a-InGaZnO$_{4}$ model prepared by cooling at 270 K/ps, Ga atom (bonded to 4 O at 1.80 to 1.92 Å) (the higher in coupling of 2 such), quenched, defect-free, sample ID 2 by LAK on r2SCAN geometries (remark: such values missed their lab check; a learned potential made the glass) -> ⁷¹Ga QCC (C_Q) 16.7 MHz